Computed values

We ran DFT-r2SCAN on Li5La2Y (P4/mmm) and found that its density is 3.05 g/cm³, its cohesive energy is 2.45 eV/atom and its states at Fermi level is 0.749 per eV per atom. We ran DFT-r2SCAN on HgSb2S4 (C2/m) and found that its density is 5.14 g/cm³, its energy above competing phases is 21 meV/atom and its cohesive energy is 2.75 eV/atom. When TiVO2(OH)4 (C2) is calculated with r2SCAN+rVV10, the density is 3.26 g/cm³, the energy above competing phases is 36 meV/atom and the cohesive energy is 5.04 eV/atom. When LiCu3Sn3O8 (R-3m) is calculated with DFT-r2SCAN, the density is 5.71 g/cm³, the energy above competing phases is 80 meV/atom and the cohesive energy is 4.44 eV/atom. When ScVC2 (P-6m2) is calculated with DFT (LDA), the density is 4.90 g/cm³ and the states at Fermi level is 0.39 per eV per atom. We ran DFT-PBEsol on SrBrCl (P4/nmm) and found that its density is 4.09 g/cm³. We ran DFT-r2SCAN on ordered K0.5Li1.5Bi (P63/mmc) and found that its density is 4.81 g/cm³, its energy above competing phases is 77 meV/atom, its cohesive energy is 2.20 eV/atom and its states at Fermi level is 0.22 per eV per atom. We ran vdW-DF3-opt2 on LiZnP (F-43m) and found that its density is 3.69 g/cm³ and its energy above competing phases is -129 meV/atom. When ordered In0.5Al0.5S (I4/mcm) is calculated with r2SCAN+rVV10, the density is 3.76 g/cm³, the energy above competing phases is 80 meV/atom and the cohesive energy is 4.07 eV/atom. When SrGe3 (P63/mmc) is calculated with DFT-r2SCAN, the density is 5.36 g/cm³, the energy above competing phases is 132 meV/atom, the cohesive energy is 3.66 eV/atom and the states at Fermi level is 0.34 per eV per atom. We ran DFT-PBE on Sc3W2NiSi3 (Amm2) and found that its density is 7.28 g/cm³, its energy above competing phases is 133 meV/atom, its cohesive energy is 5.83 eV/atom and its states at Fermi level is 0.76 per eV per atom. We ran r2SCAN+rVV10 on NaSrNi2N2 (Pmmm) and found that its density is 4.50 g/cm³, its cohesive energy is 4.11 eV/atom and its states at Fermi level is 0.344 per eV per atom. When Zr3Os2Pt (P-3m1) is calculated with DFT-r2SCAN, the density is 13.13 g/cm³, the energy above competing phases is 147 meV/atom, the cohesive energy is 7.17 eV/atom and the states at Fermi level is 0.68 per eV per atom. When SrCa2SnS4 (R-3m) is calculated with DFT-r2SCAN, the density is 3.48 g/cm³ and the cohesive energy is 4.54 eV/atom. When LiNbMoO6 (Pc) is calculated with DFT-r2SCAN, the density is 4.53 g/cm³, the energy above competing phases is 44 meV/atom and the cohesive energy is 5.86 eV/atom. We ran DFT-r2SCAN on BaAl2S4 (Fddd) and found that its density is 2.97 g/cm³, its energy above competing phases is -44 meV/atom and its cohesive energy is 4.74 eV/atom. We ran optB86b-vdW on KTlCl2 (P4/nmm) and found that its density is 4.12 g/cm³ and its energy above competing phases is 7 meV/atom. We ran DFT-r2SCAN on ZrVGa (Cmcm) and found that its density is 6.98 g/cm³, its energy above competing phases is 70 meV/atom, its cohesive energy is 4.81 eV/atom and its states at Fermi level is 0.78 per eV per atom. When AcSbTe3S (P4/nmm) is calculated with r2SCAN+rVV10, the density is 7.05 g/cm³, the energy above competing phases is 55 meV/atom, the cohesive energy is 3.88 eV/atom and the states at Fermi level is 0.26 per eV per atom. When LiMo2H3 (P-3m1) is calculated with DFT-r2SCAN, the density is 6.33 g/cm³, the energy above competing phases is 121 meV/atom and the states at Fermi level is 0.30 per eV per atom. We ran r2SCAN+rVV10 on RbBaBr3 (R3c) and found that its density is 3.53 g/cm³, its energy above competing phases is 84 meV/atom and its cohesive energy is 3.75 eV/atom. When cadmium iodate (Cd(IO3)2) (Pca21) is calculated with DFT-r2SCAN, the density is 5.63 g/cm³, the energy above competing phases is -85 meV/atom and the cohesive energy is 2.88 eV/atom. When Cd(IO3)2 (phase not stated) is measured, the density is 6.43 g/cm³ (298 K). When Li2AgPb (Fm-3m) is calculated with DFT-PBE, the density is 7.36 g/cm³, the energy above competing phases is 17 meV/atom, the cohesive energy is 2.43 eV/atom and the states at Fermi level is 0.31 per eV per atom. When K2LiGaF6 (P4/mmm) is calculated with DFT-r2SCAN, the density is 3.51 g/cm³, the energy above competing phases is 50 meV/atom and the cohesive energy is 4.21 eV/atom. We ran vdW-DF3-opt2 on HgPO2F2 (P-1) and found that its density is 5.13 g/cm³ and its energy above competing phases is -6 meV/atom. We ran DFT-r2SCAN on Na7SbS6 (R3) and found that its density is 2.27 g/cm³, its energy above competing phases is 47 meV/atom and its cohesive energy is 3.03 eV/atom. When KAcNb2O6 (P4/mmm) is calculated with DFT-r2SCAN, the density is 6.80 g/cm³, the energy above competing phases is 12 meV/atom, the cohesive energy is 6.44 eV/atom and the states at Fermi level is 0.29 per eV per atom. We ran r2SCAN+rVV10 on Rb2GeCl6 (Fm-3m) and found that its density is 3.20 g/cm³, its energy above competing phases is -52 meV/atom and its cohesive energy is 3.22 eV/atom. When thorium (Th) (Fm-3m) is calculated with r2SCAN+rVV10, the density is 12.30 g/cm³, the cohesive energy is 6.36 eV/atom and the states at Fermi level is 1.123 per eV per atom. Experiment gives Th (Fm-3m) a density of 11.72 g/cm³ (given as specific gravity) and a cohesive energy of 5.97 eV per atom (heat of sublimation). We ran DFT-r2SCAN on PdH2 (Fm-3m) and found that its density is 8.25 g/cm³, its cohesive energy is 2.87 eV/atom and its states at Fermi level is 0.031 per eV per atom. When AgCaTeF (P4/nmm) is calculated with r2SCAN+rVV10, the density is 5.98 g/cm³, the energy above competing phases is 30 meV/atom and the cohesive energy is 4.28 eV/atom. When bismuth uranate (Bi2UO6) (P-3m1) is calculated with r2SCAN+rVV10, the density is 10.09 g/cm³, the energy above competing phases is 7 meV/atom and the cohesive energy is 5.40 eV/atom.